NiRhSi4 [No. 123] / LDA (VWN) (remark: doubtful: it includes the strain energy of another functional's geometry) / formation energy referenced to the Fm-3m phases of NiSi2 and RhSi2 -24.98 meV/atom